DFT results

1. amorphous Ga-Zn-O with Ga:Zn = 1:1, 90 O atoms, pristine, quenched model 6: r²SCAN (remark: not checked against measurements; a learned potential made the glass) σ of the initial-state O 1s CLS over atoms 0.39 eV, most negative initial-state O 1s XPS chemical shift from the mean binding energy -0.83 eV, maximum ΔE$_B$(O 1s) (initial-state, relative to the atoms' mean) 1.06 eV
2. amorphous In-Ga-Zn-O (In:Ga:Zn = 1:3:6), 84 O atoms, pristine, quenched model 8: r²SCAN (remark: not checked against measurements; a learned potential made the glass) σ of the initial-state O 1s CLS over atoms 0.39 eV, most negative initial-state O 1s XPS chemical shift from the mean binding energy -0.87 eV, maximum ΔE$_B$(O 1s) (initial-state, relative to the atoms' mean) 1.15 eV